First-principles data

Crystal	Space group	Case	Functional	Remark	Result
hafnium(III) nitride (HfN)	Fm-3m, cubic	Be impurity, rich limits set by the pure elements or spontaneous vacancies, ignoring other compounds	RPBE on r2SCAN geometries	not checked against measurements	activation energy for interstitial diffusion at equilibrium under Hf-rich conditions, referenced to the most stable site 5.32 eV; activation energy for interstitial diffusion at equilibrium under N-rich conditions, referenced to the most stable site 5.44 eV
iridium monosilicide (IrSi)	Pnma, orthorhombic	Ge impurity, rich limits set by the pure elements or spontaneous vacancies, ignoring other compounds	PBEsol on r2SCAN geometries	not checked against measurements; a lower, disordered structure isn't counted; this route is in doubt	activation energy for interstitial diffusion at equilibrium under Ir-rich conditions, referenced to the most stable site 4.15 eV; activation energy for interstitial diffusion at equilibrium under Si-rich conditions, referenced to the most stable site 2.84 eV
dinickel silicide (Ni₂Si)	Pnma, orthorhombic	Fe impurity, rich limits set by the pure elements or spontaneous vacancies, ignoring other compounds	optB86b-vdW on r2SCAN geometries	not checked against measurements	activation energy for interstitial diffusion at equilibrium under Ni-rich conditions, referenced to the most stable site 3.87 eV; activation energy for interstitial diffusion at equilibrium under Si-rich conditions, referenced to the most stable site 4.34 eV
trinickel silicide (Ni₃Si)	Pm-3m, cubic	Ru impurity, rich limits set by the pure elements or spontaneous vacancies, ignoring other compounds	PBEsol on r2SCAN geometries	not checked against measurements; this route is in doubt	activation energy for interstitial diffusion at equilibrium under Ni-rich conditions, referenced to the most stable site 4.66 eV; activation energy for interstitial diffusion at equilibrium under Si-rich conditions, referenced to the most stable site 5.36 eV